Simulation summary

DFT-LDA gives rock salt TiC (at 4 GPa) an electronic DOS in a window of about ±0.2 eV centered on the Fermi energy of 0.145 states/eV per atom.

GGA-PBE gives Ta (#229) an electronic DOS in a window of about ±0.2 eV centered on the Fermi energy of 1.347 states/eV per atom and an average v_F of 5.883 10⁵ m/s.